The (001) facet of Mg5TiIr6 (Immm) (13.0 Å thick film) was studied in HSE06 (remark: doubtful: it includes the strain energy of another functional's geometry), where its surface energy equals 1.84 J/m². The (100) surface of CaAg2Zn2 (I4/mmm) (8.2 Å film) was studied in vdW-DF3-opt1 (remark: doubtful: it includes the strain energy of another functional's geometry), where its surface energy equals 0.96 J/m².